First-principles data

formula	case	method	remark	result
amorphous Si3N4 with 4.3 NH2 and 4.3 NH per nm²	reaction ethanedithiol → C2H5S2* + H* (by S-H scission, opening one of the surface's Si-N bonds; ethanedithiol = 1,2-ethanedithiol), 1.16 nm² cell, gas at 10 Pa	transition-state theory on HSE06-D3(BJ)//r2SCAN+rVV10	r2SCAN+rVV10 missed its lab check on sticking probabilities; a lower path may exist; its edge-sharing tetrahedra may be unusually reactive; one patch of a glass that a learned potential made; the product can fall back, so it assumes a further step that takes 1 s; the slab has a lower form; with estimated vibrations	log10 of the net turnover frequency in s⁻¹ at 150 °C, neglecting competing reactions -5.7; log10 of the net turnover frequency in s⁻¹ at 250 °C, neglecting competing reactions -7.4; log10 of the net turnover frequency in s⁻¹ at 350 °C, neglecting competing reactions -8.5; log10 of the net turnover frequency in s⁻¹ at 450 °C, neglecting competing reactions -9.3
TiN (100), bare	reaction [C4H9S]* + Mo(MeCp)(CO)2(NO) → [C4H9S]Mo(MeCp)(CO)(NO)* + CO (Mo(MeCp)(CO)2(NO) = dicarbonyl(methylcyclopentadienyl)(nitrosyl)molybdenum) at a full inhibitor layer of butanethiol (bound by BuSH → C4H9S* + ½ H2; 5.6 per nm²), less one molecule per cell,, 1.78 nm² surface unit cell	optB88-vdW//r2SCAN+rVV10	not checked against measurements; other bonds change too; the reference layer relaxed to a lower form	ΔE_rxn (separated reactants → adsorbed products) 0.58 eV; overall energy change of reaction from isolated reactants to isolated products 0.76 eV
clean (001)-oriented C54 TiSi2 surface	C atom (bonded to 3 F and C) of intact adsorbed CF3COOH, adsorption density 0.64 nm⁻²	RPBE ΔSCF on r2SCAN+rVV10 geometries	its lab check passed, but had no case like this; the thin slab distorts; the surface is metastable, as it has a lower form	C 1s XPS peak position on a Fermi-referenced binding-energy scale calibrated with one measured line 292.18 eV
gas-phase dissociative ionization e⁻ + CuMe2 → CuMe + CH3⁺ + 2 e⁻	-	B2GP-PLYP-D3(BJ)//ωB97X-D3(BJ)	not checked against measurements; the double hybrid and the other functionals disagree	0 K thermochemical limit for the reaction 10.18 eV
clean RuAl(110) slab	surface Al atom (bonded to 6 Ru and 2 Al, and to O of the adsorbate; 0.1 Å above the adsorbate-free surface's top heavy atom) beside intact adsorbed acetic acid, adsorption density 1.00 nm⁻²	r2SCAN on r2SCAN+rVV10 geometries	-	Bader effective charge of aluminum in the ground state 1.94 e; net Bader charge of the core-ionized aluminum atom, core-hole charge included 0.74 e
isolated neutral In–Os atom pair	lowest state found, φ defined by V(r) = (Z_1Z_2e²/4πε_0r)φ(r)	scalar-relativistic r2SCAN	not checked against measurements; lacks spin-orbit coupling, which matters here	screening function χ at an internuclear separation of 1.8 Å 0.000248; screening function χ at an internuclear separation of 2 Å 5.32e-05; screening function χ at an internuclear separation of 2.2 Å -5.12e-05; screening function χ at an internuclear separation of 2.4 Å -0.000106
Te substituting for S in free-standing monolayer 1T-HfS2	-	dielectric-dependent range-separated hybrid r2SCAN	a charge is only barely stable	stable charge state at midgap Fermi level 0.00 e; most positive stable charge state 2 e; q_min (stable charge states) 0.00 e
gaseous InMePh	name: methyl(phenyl)indium	ωB97X-D3(BJ)	-	Hirshfeld partial charge on indium 0.37 e; methyl ligand charge (Hirshfeld) -0.18 e; Hirshfeld charge on the phenyl ligand -0.20 e; spin population (Hirshfeld) of the indium atom 0.71; spin population on the CH₃ ligand from Hirshfeld analysis 0.15; Hirshfeld spin population on the phenyl ligand 0.14
gas-phase reaction Cr(C2H4)(CO)5 → Cr(C2H4)(CO)4 + CO	-	a collision-limit estimate on r2SCAN-D4//PBE0-D3(BJ)	not checked against measurements	log10 k∞ (s⁻¹), upper bound, 200 °C 1.6; log10 k∞ (s⁻¹), upper bound, 300 °C 4.5; log10 k∞ (s⁻¹), upper bound, 400 °C 6.6
isolated neutral F–Y atom pair	lowest-energy electronic state found	scalar-relativistic r2SCAN	-	excitation energy from the lowest to the next electron configuration found at 0.25 Å 0.80 eV; excitation energy from the lowest to the next electron configuration found at 0.3 Å 0.18 eV; excitation energy from the lowest to the next electron configuration found at 0.35 Å 0.90 eV; excitation energy from the lowest to the next electron configuration found at 0.4 Å 0.90 eV; excitation energy from the lowest to the next electron configuration found at 0.45 Å 0.89 eV; excitation energy from the lowest to the next electron configuration found at 0.5 Å 0.88 eV
gas-phase dissociative ionization e⁻ + NbO(OMe) → Nb(OMe)⁺ + O + 2 e⁻	-	r2SCAN-D4//ωB97X-D3(BJ)	not checked against measurements	0 K thermochemical limit for the reaction 13.74 eV
Si–N hydrolysis (cluster: Si(NH2)3-NHBH2, model for: SiBN, reagent and solvent: water)	in neat water with 3 additional explicit waters, associative route	ωB97M-V/SMD//B3LYP-D4	this method missed its lab check	ΔE_elec of the product complex vs. separated reactants -115.1 kJ/mol